Calculated properties

According to r²SCAN, orthorhombic OsCa15O16 (Cmmm) has an energy of formation of -3.0 eV/atom.
According to optB86b-vdW, orthorhombic GaS2 (Pmm2) has an energy of formation of -0.4 eV/atom.
According to r²SCAN, orthorhombic Ti5C4N (Cmcm) has an energy of formation of -1.2 eV/atom.
At the r²SCAN level, monoclinic Sc3TlS5 (P21/m) shows an energy of formation of -1.9 eV/atom.
According to r2SCAN+rVV10, cubic Zn31PbTe32 (P-43m) has an energy of formation of -0.5 eV/atom.
At the r²SCAN level, Y23CuAl8O48 (Pm) shows an energy of formation of -3.6 eV/atom.
At the r²SCAN level, monoclinic Nb2O5 (P21/c) shows an energy of formation of -2.9 eV/atom. When Nb2O5 (phase not stated) is measured, the formation enthalpy is -2.869 eV/atom (298 K).
According to r2SCAN+rVV10, orthorhombic OsIrSbTeSeS (Pca21) has an energy of formation of -0.4 eV/atom.
At the r²SCAN level, tetragonal AgCuPd2 (P4/mmm) shows an energy of formation of -0.1 eV/atom.
According to r2SCAN+rVV10, V7CH3Se14 (P3) has an energy of formation of -0.7 eV/atom.
According to r²SCAN, orthorhombic NiNbB (Cmcm) has an energy of formation of -0.6 eV/atom.
According to r²SCAN, γ2-Al8Mn5 has an energy of formation of -0.2 eV/atom. As measured, it has a formation enthalpy of -40.8 kcal/mol (298 K).
According to r2SCAN+rVV10, orthorhombic ZnErTlS3 (Cmcm) has an energy of formation of -1.4 eV/atom.
According to r²SCAN, orthorhombic Ga2PtPr (Cmcm) has an energy of formation of -0.9 eV/atom.
At the r2SCAN+rVV10 level, Pb8Te (I4/mmm) shows an energy of formation of 0.0 eV/atom.
According to r²SCAN, trigonal Cu8MgSc3 (P3m1) has an energy of formation of -0.2 eV/atom.